Calculated properties

At the r2SCAN+rVV10 level, amorphous La0.38Ti0.33Hf0.29O1.81 (remark: a learned potential made the glass) shows a harmonic lattice specific heat CV at 100 K of 0.159 J/g·K, a harmonic lattice specific heat CV at 150 K of 0.235 J/g·K, a harmonic lattice specific heat CV at 200 K of 0.292 J/g·K, a harmonic lattice specific heat CV at 250 K of 0.334 J/g·K, a harmonic lattice specific heat CV at 300 K of 0.364 J/g·K and a harmonic lattice specific heat CV at 400 K of 0.402 J/g·K.
According to r2SCAN+rVV10, amorphous SiYOxNy (Si:Y = 94:6, O:N = 65:35) (remark: a learned potential made the glass) has a harmonic lattice specific heat CV at 100 K of 0.211 J/g·K, a harmonic lattice specific heat CV at 150 K of 0.355 J/g·K, a harmonic lattice specific heat CV at 200 K of 0.481 J/g·K, a harmonic lattice specific heat CV at 250 K of 0.589 J/g·K, a harmonic lattice specific heat CV at 300 K of 0.680 J/g·K and a harmonic lattice specific heat CV at 400 K of 0.818 J/g·K.
At the r2SCAN+rVV10 level, amorphous Ga75Ge25 oxide (remark: a learned potential made the glass) shows a harmonic lattice specific heat CV at 100 K of 0.203 J/g·K, a harmonic lattice specific heat CV at 150 K of 0.305 J/g·K, a harmonic lattice specific heat CV at 200 K of 0.385 J/g·K, a harmonic lattice specific heat CV at 250 K of 0.447 J/g·K, a harmonic lattice specific heat CV at 300 K of 0.494 J/g·K and a harmonic lattice specific heat CV at 400 K of 0.557 J/g·K.
At the r2SCAN+rVV10 level, amorphous Ge44Se34Si22 (remark: a learned potential made the glass) shows a harmonic lattice specific heat CV at 100 K of 0.226 J/g·K, a harmonic lattice specific heat CV at 150 K of 0.285 J/g·K, a harmonic lattice specific heat CV at 200 K of 0.318 J/g·K, a harmonic lattice specific heat CV at 250 K of 0.338 J/g·K, a harmonic lattice specific heat CV at 300 K of 0.350 J/g·K and a harmonic lattice specific heat CV at 400 K of 0.364 J/g·K.
At the r2SCAN+rVV10 level, amorphous HfYLaOxNy (Hf:Y:La = 76:18:6, O:N = 76:24) (remark: a learned potential made the glass) shows a harmonic lattice specific heat CV at 500 K of 0.324 J/g·K and a harmonic lattice specific heat CV at 600 K of 0.334 J/g·K.
At the r2SCAN+rVV10 level, amorphous ZrOxNy (O:N = 50:50) (remark: a learned potential made the glass) shows a harmonic lattice specific heat CV at 100 K of 0.166 J/g·K, a harmonic lattice specific heat CV at 150 K of 0.260 J/g·K, a harmonic lattice specific heat CV at 200 K of 0.334 J/g·K, a harmonic lattice specific heat CV at 250 K of 0.387 J/g·K, a harmonic lattice specific heat CV at 300 K of 0.426 J/g·K and a harmonic lattice specific heat CV at 400 K of 0.476 J/g·K.
According to r²SCAN, amorphous Fe56Nb16P12Si16 (remark: a learned potential made the glass) has a harmonic lattice specific heat CV at 500 K of 0.440 J/g·K and a harmonic lattice specific heat CV at 600 K of 0.445 J/g·K.
At the r2SCAN+rVV10 level, amorphous Hf84Al16 oxide (remark: a learned potential made the glass) shows a harmonic lattice specific heat CV at 500 K of 0.349 J/g·K and a harmonic lattice specific heat CV at 600 K of 0.362 J/g·K.
According to r2SCAN+rVV10, amorphous YHfOxNy (Y:Hf = 55:45, O:N = 73:27) (remark: a learned potential made the glass) has a harmonic lattice specific heat CV at 100 K of 0.143 J/g·K, a harmonic lattice specific heat CV at 150 K of 0.210 J/g·K, a harmonic lattice specific heat CV at 200 K of 0.261 J/g·K, a harmonic lattice specific heat CV at 250 K of 0.298 J/g·K, a harmonic lattice specific heat CV at 300 K of 0.324 J/g·K and a harmonic lattice specific heat CV at 400 K of 0.356 J/g·K.
According to r2SCAN+rVV10, amorphous Ti0.49Ta0.31Al0.2O2.055 (remark: a learned potential made the glass) has a harmonic lattice specific heat CV at 100 K of 0.171 J/g·K, a harmonic lattice specific heat CV at 150 K of 0.270 J/g·K, a harmonic lattice specific heat CV at 200 K of 0.351 J/g·K, a harmonic lattice specific heat CV at 250 K of 0.413 J/g·K, a harmonic lattice specific heat CV at 300 K of 0.461 J/g·K and a harmonic lattice specific heat CV at 400 K of 0.524 J/g·K.
At the r2SCAN+rVV10 level, amorphous Si0.94Ge0.06O2 (remark: a learned potential made the glass; the cells have voids) shows a harmonic lattice specific heat CV at 500 K of 0.933 J/g·K and a harmonic lattice specific heat CV at 600 K of 0.995 J/g·K.
According to r2SCAN+rVV10, amorphous Si0.73C0.27 (2.223 g/cm3) (remark: a learned potential made the glass) has a harmonic lattice specific heat CV at 500 K of 0.918 J/g·K and a harmonic lattice specific heat CV at 600 K of 0.954 J/g·K.
According to r2SCAN+rVV10, amorphous Si0.7B0.15La0.15O1.85 (remark: a learned potential made the glass) has a harmonic lattice specific heat CV at 500 K of 0.783 J/g·K and a harmonic lattice specific heat CV at 600 K of 0.833 J/g·K.
At the r2SCAN+rVV10 level, amorphous As45Ge25Se30 (remark: a learned potential made the glass) shows a harmonic lattice specific heat CV at 500 K of 0.323 J/g·K and a harmonic lattice specific heat CV at 600 K of 0.325 J/g·K.
At the r2SCAN+rVV10 level, amorphous Ge21Sb6Se73 (remark: a learned potential made the glass) shows a harmonic lattice specific heat CV at 500 K of 0.305 J/g·K and a harmonic lattice specific heat CV at 600 K of 0.307 J/g·K.
According to r2SCAN+rVV10, amorphous Zr0.51Ba0.28Ti0.21O1.72 (remark: a learned potential made the glass) has a harmonic lattice specific heat CV at 100 K of 0.189 J/g·K, a harmonic lattice specific heat CV at 150 K of 0.279 J/g·K, a harmonic lattice specific heat CV at 200 K of 0.347 J/g·K, a harmonic lattice specific heat CV at 250 K of 0.396 J/g·K, a harmonic lattice specific heat CV at 300 K of 0.432 J/g·K and a harmonic lattice specific heat CV at 400 K of 0.476 J/g·K.
At the r2SCAN+rVV10 level, amorphous O0.6Sc0.4 (remark: a learned potential made the glass) shows a harmonic lattice specific heat CV at 500 K of 0.811 J/g·K and a harmonic lattice specific heat CV at 600 K of 0.837 J/g·K.
According to r2SCAN+rVV10, amorphous Si59P27Al14 oxide (remark: a learned potential made the glass) has a harmonic lattice specific heat CV at 100 K of 0.266 J/g·K, a harmonic lattice specific heat CV at 150 K of 0.414 J/g·K, a harmonic lattice specific heat CV at 200 K of 0.540 J/g·K, a harmonic lattice specific heat CV at 250 K of 0.646 J/g·K, a harmonic lattice specific heat CV at 300 K of 0.735 J/g·K and a harmonic lattice specific heat CV at 400 K of 0.871 J/g·K.
At the r2SCAN+rVV10 level, amorphous Ge47Ga19Se34 (remark: a learned potential made the glass) shows a harmonic lattice specific heat CV at 500 K of 0.329 J/g·K and a harmonic lattice specific heat CV at 600 K of 0.331 J/g·K.
According to r2SCAN+rVV10, amorphous Sb0.5S0.5 (remark: a learned potential made the glass) has a harmonic lattice specific heat CV at 500 K of 0.317 J/g·K and a harmonic lattice specific heat CV at 600 K of 0.319 J/g·K.
At the r2SCAN+rVV10 level, amorphous C55H45 at 2.090 g/cm³ (remark: a learned potential made the glass; the glass is under strong stress) shows a harmonic lattice specific heat CV at 500 K of 1.68 J/g·K and a harmonic lattice specific heat CV at 600 K of 1.96 J/g·K.
At the r2SCAN+rVV10 level, amorphous P14Se47Te39 (remark: a learned potential made the glass) shows a harmonic lattice specific heat CV at 100 K of 0.201 J/g·K, a harmonic lattice specific heat CV at 150 K of 0.230 J/g·K, a harmonic lattice specific heat CV at 200 K of 0.246 J/g·K, a harmonic lattice specific heat CV at 250 K of 0.254 J/g·K, a harmonic lattice specific heat CV at 300 K of 0.260 J/g·K and a harmonic lattice specific heat CV at 400 K of 0.265 J/g·K.
According to r2SCAN+rVV10, amorphous SiLaOxNy (Si:La = 78:22, O:N = 84:16) (remark: a learned potential made the glass) has a harmonic lattice specific heat CV at 100 K of 0.206 J/g·K, a harmonic lattice specific heat CV at 150 K of 0.315 J/g·K, a harmonic lattice specific heat CV at 200 K of 0.404 J/g·K, a harmonic lattice specific heat CV at 250 K of 0.478 J/g·K, a harmonic lattice specific heat CV at 300 K of 0.540 J/g·K and a harmonic lattice specific heat CV at 400 K of 0.631 J/g·K.
According to r2SCAN+rVV10, amorphous Ge44S56 (remark: a learned potential made the glass) has a harmonic lattice specific heat CV at 100 K of 0.274 J/g·K, a harmonic lattice specific heat CV at 150 K of 0.356 J/g·K, a harmonic lattice specific heat CV at 200 K of 0.404 J/g·K, a harmonic lattice specific heat CV at 250 K of 0.433 J/g·K, a harmonic lattice specific heat CV at 300 K of 0.451 J/g·K and a harmonic lattice specific heat CV at 400 K of 0.471 J/g·K.